{"formula": "WCoGe", "sg": "P-62m", "case": "(10-10) surface, 20.7 Å film", "xc": "DFT-LDA", "WF [eV]": 4.5}
{"formula": "BaRhZn2(11-20) surface", "sg": "R3m, no. 160", "case": "4.4 Å slab", "xc": "SG4", "WF [eV]": 2.7}